Within r2SCAN, C_O in tetragonal hafnium(IV) oxide is found to have a distance from the C atom to its nearest neighbour, O (charge +6) of 1.28 Å, a displacement of the C atom from the lattice site (charge +6) of 1.99 Å, a distance from the C atom to its nearest neighbour, Hf (charge -2) of 2.07 Å and a displacement of the C atom from the lattice site (charge -2) of 0.22 Å. m-phase HfO2 (P21/c) with a tin content of 3.12% of all cations (stress-free, one quasi-random Hf31SnO64 cell) was studied in r2SCAN+rVV10, where its mean Bader charge of Sn equals 2.61 e, its mean Bader charge of Hf equals 2.72 e and its mean Bader charge of O equals -1.36 e. Cu_Ti in rutile titanium(IV) oxide (P42/mnm) (charge -1, spin 1, about D2h symmetry, nucleus: Cu with 6 O at 1.99 Å, part of the defect and with the most spin) was studied in r2SCAN on HSE06 geometries, where its net spin on the atom (in its Voronoi cell) equals 1.010 electrons. the reaction AlH3(N(CH3)3)* → AlH2(N(CH3)3)* + H* on Al/Ni-terminated NiAl(110) precovered with 3.2 CH2CHCH2 per nm² (0.94 nm² cell) was studied in harmonic transition-state theory on rev-vdW-DF2 (remark: this method missed its lab check on clean surfaces' barriers; may be too fast, as any rise to the separated fragments isn't counted), where its log10 of the forward rate constant in s⁻¹ (200 °C) equals 11.6, its log10 of the forward rate constant in s⁻¹ (300 °C) equals 11.8, its log10 of the forward rate constant in s⁻¹ (400 °C) equals 12.0 and its log10 of the reaction probability per collision from the gas (300 °C, if the layer doesn't block it) equals 0.0. Within PBEsol ΔSCF on r2SCAN+rVV10 geometries, an S atom (in a molecule with no bond to the surface; bonded to H and C; accepting 2 H bonds from O) of intact adsorbed BuSH on amorphous SiO2 bearing 4.1 OH groups per square nanometer (coverage 0.69 per nm²) (remark: its lab check passed, but had no case like this; one small patch, and a learned potential made the glass; the surface is metastable, as it has a lower form) is found to have a core-level S 2p3/2 binding energy (from the vacuum level of the adsorbate-free surface, calibrated to one measured line) of 169.58 eV. Within ωB97X-D3(BJ), gaseous Co(CO)2(NO)(NH3)⁺ (doublet, cation of: amminedicarbonyl(nitrosyl)cobalt) is found to have a Hirshfeld charge on the Co atom of 0.21 e, a least positive Hirshfeld charge on one carbonyl ligand of 0.15 e, a most positive Hirshfeld charge on one carbonyl ligand of 0.16 e, a Hirshfeld charge on the nitrosyl ligand of 0.15 e, a Hirshfeld charge on the ammine ligand of 0.34 e and a Hirshfeld spin population on the Co atom of 1.77. A Cl atom (bonded to 3 Ru of the surface) of reacted AlMe2Cl (split into CH3Al (on Ru), CH3 (on Ru) and Cl (on Ru)) on adsorbate-free Ru (0001) facet (coverage 0.99 per nm²) was studied in PBEsol ΔSCF on r2SCAN+rVV10 geometries (remark: its lab check passed, but had no case like this; other products may be lower), where its core-level Cl 2p3/2 binding energy (from the Fermi level, calibrated to one measured line) equals 199.01 eV. the reaction SiF2N(CH3)2* → SiFN(CH3)2* + F* on Si-terminated IrSi(011) (axes b < a < c) was studied in r2SCAN+rVV10//rev-vdW-DF2 (remark: the same calculation in rev-vdW-DF2 missed its lab check), where its activation barrier from the adsorbed reactant equals 0.71 eV. HfCl4 adsorbed on a full inhibitor layer of trimethoxy(propyl)silane (bound by Si(nPr)(OMe)3 → SiC6H15O3* + ½ H2; 1.8 per nm²) on bare (111) face of platinum (1.67 nm² cell) was studied in transition-state theory on rev-vdW-DF2//r2SCAN+rVV10 (remark: not checked against measurements; with estimated vibrations), where its Arrhenius activation energy of molecular desorption (250 °C) equals 1.02 eV, its log10 of the rate constant of molecular desorption in s⁻¹ (150 °C) equals 4.0, its log10 of the rate constant of molecular desorption in s⁻¹ (250 °C) equals 6.3 and its log10 of the rate constant of molecular desorption in s⁻¹ (350 °C) equals 7.9. Within r2SCAN with HSE06 band edges, Pb on C's site in 3C-SiC (F-43m) (remark: such peaks were too low in GaN) is found to have an emission peak if radiative (hole capture at charge 0) of 0.97 eV. Zr_In in wurtzite indium mononitride (P63mc) was studied in DD-RSH-CAM (remark: a further charge may be stable; this method missed its lab check), where its highest stable charge equals 1 e and its lowest stable charge equals 0.00 e. Within HSE06 on r2SCAN geometries, an In atom (with a share of the trapped electrons; neighbours O at 2.08, 2.13 and 2.15 Å; nearest metal Ga at 2.66 Å; 4.68 Å from the defect) at interstitial H (charge -1; as a hydroxyl; nearest metals Zn at 2.4 Å, Zn at 2.4 Å, Zn at 2.5 Å, In at 2.7 Å and Ga at 2.8 Å) in InGaZnO4 (amorphous) (remark: such values missed their lab check, which had only other elements; a learned potential made the glass; metals trap two of the electrons, and in HSE06 such forms are almost never as stable as charge +1; includes a lasting rearrangement of the glass; the sign means little, as η is near 1) is found to have a quadrupole coupling C_Q of ¹¹⁵In of -351 MHz and a field-gradient asymmetry η of 0.99. Mg on Ga's site with added H near the interface of amorphous Al2O3 on amorphous InGaZnO4 (2.3 Å into the amorphous InGaZnO4 from interface 1) was studied in HISS (remark: one site in one model; a metastable level in HSE06; includes a wider rearrangement of the stack; the same calculation in HSE06 missed its lab check), where its transition level above valence band of amorphous InGaZnO4 (+2/+1) equals 2.48 eV and its transition level above valence band of amorphous InGaZnO4 (+1/0) equals 1.23 eV. Within transition-state theory on r2SCAN+rVV10, the reaction Si-H* + Ru(cymene)(chd) → Si-Ru(chd)(cymene·H)* (Ru(cymene)(chd) = (1,3-cyclohexadiene)(p-cymene)ruthenium) on H/Si(100)-(2×1) at one H per dimer atom (1.18 nm² cell, gas at 10 Pa) (remark: this method missed its lab check on sticking probabilities; a higher saddle may lie on the way; a lower path may exist; crowded by its periodic images; with estimated vibrations) is found to have a log10 of the prefactor of the reaction from the adsorbed state in s⁻¹ (250 °C) of 13.0 and a log10 of the rate constant of the reaction from the adsorbed state in s⁻¹ (250 °C) of 3.7. Within r2SCAN+rVV10, Pca2₁ Hf0.5Zr0.5O2 with 6.25% Al on cation sites, compensated by vacancies on 1.56% of O sites (stress-free, one quasi-random Hf15Zr15Al2O63 cell, uniform polarization reversal with oxygen crossing the cation planes, through Pbcm) (remark: not checked against measurements) is found to have a switching barrier of 141.4 meV per formula unit, an energy of the reversed state relative to the start, with the dopants left in place of 12.6 meV per formula unit and a spontaneous polarization (half the charge switched along c) of 72.8 μC/cm². Within ωB97X-D3(BJ), gaseous SiMe3(OAc)⁻ (doublet, anion of: (acetato)trimethylsilane) (remark: the ion is at best metastable) is found to have a Hirshfeld charge on the Si atom of 0.37 e, a least positive Hirshfeld charge on one methyl ligand of -0.25 e, a most positive Hirshfeld charge on one methyl ligand of -0.19 e, a Hirshfeld charge on the acetato ligand of -0.74 e, a Hirshfeld spin population on the Si atom of 0.03 and a Hirshfeld spin population on each methyl ligand of 0. the aqueous cleavage of the Si-Si bond of SiH2(SiH3)-SiH3 (a cluster model of silicon) by F⁻ (1 further explicit water, etchant at 1 mol/L, associative path) was studied in ωB97M-V/SMD//B3LYP-D4 (remark: this method missed its lab check; with so few waters the separated reactants lie too high, so the etchant seems too reactive), where its electronic energy of the reactant complex relative to the separated reactants equals -25.3 kJ/mol, its electronic energy of the first transition state relative to the separated reactants (Si-F forms) equals -15.5 kJ/mol, its electronic energy of the first intermediate relative to the separated reactants (adduct) equals -28.9 kJ/mol, its electronic energy of the second transition state relative to the separated reactants (Si-Si breaks) equals 17.9 kJ/mol, its electronic energy of the second intermediate relative to the separated reactants (with the bond broken and a new group on the center) equals 16.3 kJ/mol and its electronic energy of the third intermediate relative to the separated reactants (with the bond broken and a new group on the center) equals 12.6 kJ/mol. The reaction Si-Si + HF → Si-F + H-Si of one molecule with one Si-Si bond in hydrogenated amorphous silicon, with 10% H (modelled as H12Si108) (at one 2.36 Å bond picked as typical, with the attacked Si bonded to 4 Si, and the leaving Si to 4 Si at angles of 88°, 102° and 111° to the bond) was studied in PBE0-D3(BJ) on r2SCAN+rVV10 geometries (remark: a learned potential made the glass), where its computed gap of the cell at Γ (before the molecule comes) equals 2.23 eV, its computed gap of the cell at Γ (with the molecule beside it, before it reacts) equals 2.29 eV and its computed gap of the cell at Γ (in the product) equals 1.81 eV. Within harmonic transition-state theory on rev-vdW-DF2, the reaction CH3N(CH)CH2CH(CH3)O* → CH3N(C)CH2CH(CH3)O* + H* on Ni(111) (remark: this method missed its lab check on barriers) is found to have a log10 of the forward rate constant in s⁻¹ (200 °C) of 12.9, a log10 of the forward rate constant in s⁻¹ (300 °C) of 12.9, a log10 of the forward rate constant in s⁻¹ (400 °C) of 13.0 and a log10 of the backward rate constant in s⁻¹ (300 °C, per site at unit coverages) of 5.6. Within HSE06, Al,Ti-codoped polar orthorhombic (Pca2_1) Hf0.5Zr0.5O2 with Al on 12.5% and Ti on 6.25% of the cation sites and compensating vacancies on 3.12% of the O sites (stress-free, one quasi-random Hf13Zr13Al4Ti2O62 cell, single domain, axis 1 the long one and 3 along the polarization as counted from fluorite) (remark: not checked against measurements; the polar phase is strongly distorted; a more distorted form of the stress-free polar phase is lower) is found to have a piezoelectric constant d33,f of a clamped film (along c) of -11.13 pm/V. Within r2SCAN, interstitial O in non-crystalline In-Ga oxide of metal ratio In:Ga = 1:1 (at a site where it rests at charge 0 as a peroxide ion, with O bonded to In at 2.24 Å, In at 2.39 Å, In at 2.63 Å, and O bonded to In at 2.13 Å, In at 2.17 Å, Ga at 2.34 Å, Fermi level at the conduction band minimum, against ½O2) (remark: a learned potential made the glass; not checked against measurements, and a related check on crystals missed; a single hole may be bound too weakly; one site in one model; a lower form of another sort isn't counted) is found to have a formation energy (charge -1) of 0.12 eV. monoclinic (P21/c) Hf0.5Zr0.5O2 with Mg on 3.12% of the cation sites and compensating vacancies on 1.56% of the O sites (clamped to the polar phase's (001) plane at -3% biaxial strain, in its own lowest orientation, one quasi-random Zr16Hf15MgO63 cell) was studied in r2SCAN+rVV10, where its monoclinic angle equals 97.6 degrees, its volume per cation site equals 33.22 Å³ and its mean in-plane stress (positive if tensile) equals -14.3 GPa. Within PBEsol (partly with r2SCAN force constants) + T-matrix and Boltzmann transport, Fe on In's site in zinc-blende InAs (F-43m) (neutral, 5 unpaired electrons, 1e20 defects/cm³) (remark: the same calculation in r2SCAN missed its lab check; leaves out scattering by the defect's spin or reorientation; the host's gap nearly or wholly closes in this functional) is found to have a mean phonon-defect scattering rate from the force-constant change alone (0.5 THz) of 0.071 ns⁻¹, a mean phonon-defect scattering rate from the force-constant change alone (1 THz) of 2.5 ns⁻¹, a mean phonon-defect scattering rate from the force-constant change alone (1.5 THz) of 35 ns⁻¹ and a mean phonon-defect scattering rate from the force-constant change alone (2 THz) of 22 ns⁻¹. As_O in rutile germanium(IV) oxide was studied in r2SCAN with HSE06 band edges (remark: such peaks were too low in GaN; this method missed its lab check on levels), where its emission peak if radiative (hole capture at charge -1) equals 2.63 eV. Within ωB97X-D3(BJ), gaseous CCl2I2 (name: dichlorodiiodomethane) is found to have a Hirshfeld charge on the C atom of -0.05 e, a Hirshfeld charge on each Cl atom of -0.01 e and a Hirshfeld charge on each I atom of 0.04 e. Within PBE0-D3(BJ)/SMD//B3LYP-D4, the aqueous cleavage of the Ge-H bond of GeH(GeH3)2-H (a cluster model of germanium) by water (helped by ethylenediamine) (3 further explicit waters, etchant at 1 mol/L, associative path) (remark: this method missed its lab check; rough, as its top isn't a saddle; ωB97M-V's barriers for Ge and SiGe are far above those from measured etch rates) is found to have a Gibbs energy barrier at 25 °C (largest rise from the reactants or any minimum reached first) of 147.4 kJ/mol and a log10 of the Eyring rate per bond in s⁻¹ (25 °C, 1 mol/L of etchant) of -13.0. Within r2SCAN+rVV10, rs-Al0.75Sc0.25N with 8.33 cation% Y (stress-free, one quasi-random Al32Sc12Y4N48 cell) is found to have a volume per cation site of 19.32 Å³. Within transition-state theory on ωB97M-V//PBE0-D3(BJ), the gas-phase reaction ZnH(iBu) → ZnH2 + Me2C=CH2 (remark: not checked against measurements) is found to have a log10 of the high-pressure rate constant in s⁻¹ (200 °C) of -5.9, a log10 of the high-pressure rate constant in s⁻¹ (300 °C) of -2.6 and a log10 of the high-pressure rate constant in s⁻¹ (400 °C) of -0.2. Within HSE06 on r2SCAN+rVV10 geometries, a 4-layer stack of H-MoTe2 in AbA CaC AcA CaC stacking (sites lettered from the bottom, anions in capitals) (remark: not checked against measurements) is found to have a share of the conduction band minimum on layer 1 from the bottom of 7 %, a share of the conduction band minimum on layer 2 from the bottom of 33 %, a share of the conduction band minimum on layer 3 from the bottom of 42 % and a share of the conduction band minimum on layer 4 from the bottom of 18 %. CoH(PF3)(ads) on CoSi2(111) with Si termination was studied in RPBE//rev-vdW-DF2 (remark: the same calculation in rev-vdW-DF2 missed its lab check), where its formation energy (against Co(s), HF(g), PH3(g) and H2(g)) equals -2.73 eV. Within HISS, interstitial O in amorphous In-Ga oxide (In:Ga = 3:1) (at a site where it rests at charge 0 as a peroxide ion, with O bonded to In at 2.13 Å, In at 2.32 Å, In at 2.38 Å, and O bonded to In at 2.14 Å, In at 2.15 Å, Fermi level at the conduction band minimum, against ½O2) (remark: a learned potential made the glass; not checked against measurements, and a related check on crystals missed; one site in one model) is found to have a formation energy (charge 0) of 1.08 eV. titanium(III) nitride (TiN) (Fm-3m) (under a constant hydrostatic pressure of 4 GPa, in shear on (110) along [1-10], other stresses relaxed, stress and strain counted from the hydrostatic state) was studied in r2SCAN, where its strain normal to the plane (at 1.4% shear strain) equals 0.0 %, its strain normal to the plane (at 3.5% shear strain) equals 0.2 %, its strain normal to the plane (at 7% shear strain) equals 0.7 % and its strain normal to the plane (at 10.5% shear strain) equals 1.5 %.